First-principles data

skutterudite CoSb3, neutral Sb-on-Co antisite defect, 32 atoms/cell; r²SCAN; average displacement of first-nearest-neighbor atoms away from the defect site 0.310 Å; maximum host-atom displacement Δr_max 0.332 Å
Cd8Zn3HgS2Se10 (P1), Bi on the Se site (site 4 of 10), 1 in every 10 substituted; RPBE (remark: doubtful: it includes the strain energy of another functional's geometry); substitutional energy 2.35 eV